amorphous In-Ga-Zn-O (In:Ga:Zn = 2:1:2), O atom (bonded to 2 In and 1 Ga; 3.43 Å from the defect) at an O vacancy holding one H (charge +1; as H on metal; the missing O was bonded to 2 In and 1 Zn; nearest metals In at 2.1 Å, Zn at 2.5 Å, Zn at 2.6 Å, In at 2.7 Å and Zn at 3.2 Å)
functional: HSE06 on r²SCAN geometries
remark: such values missed their lab check; a learned potential made the glass
C_Q(¹⁷O): 5.53 MHz

cleavage of the Sc–N bond by aqueous OH⁻ in the ScCl$_2$(H$_2$O)-NHSc(OH)$_2$(H$_2$O) cluster model of ScN, explicit solvation by 3 extra waters, 1 molar etchant, hydrolytic mechanism
functional: PBE0-D3(BJ)/SMD//B3LYP-D4
remark: this method missed its lab check; the metal has fewer neighbors than in many solids, so may react far more easily than its film; the metal may hold too few waters; ωB97M-V's barriers on metals are below measured ones; forms with a further bridge, which can be much lower, were left out
Gibbs free energy barrier at 25 °C (largest rise from the reactants or any preceding minimum): 55.8 kJ/mol
log10 k (Eyring, per bond, k in s⁻¹, 25 °C, 1 M etchant): 3.0